DFT results

DFT-r2SCAN predicts that the (110) surface of Ta in Im-3m (remark: on (110)) has a barrier to splitting adsorbed H2O in r2SCAN of 0.10 eV, a transition-state energy for splitting H2O in r2SCAN of -0.58 eV and an energy of H2O's fragments side by side in r2SCAN of -3.27 eV.
DFT-r2SCAN gives the (10-12) Zr2Ni3Si surface in No. 194 (remark: on (10−12), nearest to Ni and Zr) a barrier to splitting adsorbed H2O in r2SCAN of 0.24 eV, a transition-state energy for splitting H2O in r2SCAN of -0.89 eV and an energy of H2O's fragments side by side in r2SCAN of -3.06 eV.
DFT-r2SCAN predicts that the (001) Hf8N5 surface in No. 115 (remark: on the Hf2N side of (001), nearest to Hf) has a barrier to splitting adsorbed H2O in r2SCAN of 0.19 eV and a transition-state energy for splitting H2O in r2SCAN of -0.465 eV.
DFT-r2SCAN gives the (010) Zr2CuGe4 surface in No. 63 (remark: on (010), O next to Zr, H to Ge and Zr) a barrier to splitting adsorbed H2O in r2SCAN of 1.17 eV, a barrier to splitting gaseous H2O in r2SCAN of 0.69 eV, an energy of H2O's fragments side by side in r2SCAN of -0.02 eV and a transition-state energy for splitting H2O in r2SCAN of 0.694 eV.
DFT-r2SCAN predicts that the (31-1) ordered Hf0.25Ti0.75C surface in No. 12 (remark: on (31−1), O next to Hf, H to C and Hf) has a barrier to splitting adsorbed H2O in r2SCAN of 0.32 eV and a transition-state energy for splitting H2O in r2SCAN of -0.465 eV.
DFT-r2SCAN predicts that the (115) Pd15AgSn4 surface in No. 123 (remark: on (115), nearest to Pd) has a barrier to splitting adsorbed H2O in r2SCAN of 1.12 eV, a barrier to splitting gaseous H2O in r2SCAN of 0.75 eV, an energy of H2O's fragments side by side in r2SCAN of -0.23 eV and a transition-state energy for splitting H2O in r2SCAN of 0.745 eV.
DFT-r2SCAN gives the (100) surface of Y2Ta3Ge4 in P21/c (remark: on (100), O next to Ta and Y, H to Ge and Ta) a barrier to splitting adsorbed H2O in r2SCAN of 0.29 eV and a transition-state energy for splitting H2O in r2SCAN of -0.727 eV.
DFT-r2SCAN predicts that the (001) Ti2NbTl surface in No. 123 (remark: on the Ti side of (001), next to Ti) has a barrier to splitting adsorbed H2O in r2SCAN of 0.14 eV and a transition-state energy for splitting H2O in r2SCAN of -0.712 eV.
DFT-r2SCAN predicts that the (112) TiAl3-type Pd3In surface (remark: on (112), O next to In, H to Pd) has a barrier to splitting adsorbed H2O in r2SCAN of 1.14 eV, a barrier to splitting gaseous H2O in r2SCAN of 0.77 eV and a transition-state energy for splitting H2O in r2SCAN of 0.768 eV.
DFT-r2SCAN gives the (010) Sc3NiGe2 surface in No. 62 (remark: on (010), O next to Sc, H to Ni and Sc) a barrier to splitting adsorbed H2O in r2SCAN of 0.02 eV, a transition-state energy for splitting H2O in r2SCAN of -1.245 eV and an energy of H2O's fragments side by side in r2SCAN of -3.80 eV.
DFT-r2SCAN gives the (101) surface of ZrIn in P4/mmm (remark: on (101), O next to Zr, H to In and Zr) a barrier to splitting adsorbed H2O in r2SCAN of 0.40 eV, an energy of H2O's fragments side by side in r2SCAN of -1.83 eV and a transition-state energy for splitting H2O in r2SCAN of -0.404 eV.
DFT-r2SCAN gives the (001) surface of Ti4N5 in I4/m (remark: on (001), O next to Ti, H to N and Ti) a barrier to splitting adsorbed H2O in r2SCAN of 0.27 eV and a transition-state energy for splitting H2O in r2SCAN of -0.514 eV.
DFT-r2SCAN predicts that the (130) surface of Zr3GeN in Cmcm (remark: on (130), next to Zr) has a barrier to splitting adsorbed H2O in r2SCAN of 0.27 eV, an energy of H2O's fragments side by side in r2SCAN of -2.68 eV and a transition-state energy for splitting H2O in r2SCAN of -0.654 eV.
DFT-r2SCAN predicts that the (112) surface of TiNi2B4 in Immm (remark: on (112), O next to Ti, H to B and Ti) has a barrier to splitting adsorbed H2O in r2SCAN of 0.75 eV, a transition-state energy for splitting H2O in r2SCAN of -0.104 eV and an energy of H2O's fragments side by side in r2SCAN of -0.99 eV.
DFT-r2SCAN gives the (010) AuGeTe surface in No. 31 (remark: on (010), O next to Te, H to Au) a barrier to splitting adsorbed H2O in r2SCAN of 2.09 eV, a barrier to splitting gaseous H2O in r2SCAN of 1.97 eV, an energy of H2O's fragments side by side in r2SCAN of 1.90 eV and a transition-state energy for splitting H2O in r2SCAN of 1.97 eV.
DFT-r2SCAN gives the (110) Ni2N surface in No. 123 (remark: on (110), O next to Ni, H to N and Ni) a barrier to splitting adsorbed H2O in r2SCAN of 0.75 eV, a barrier to splitting gaseous H2O in r2SCAN of 0.18 eV and a transition-state energy for splitting H2O in r2SCAN of 0.184 eV.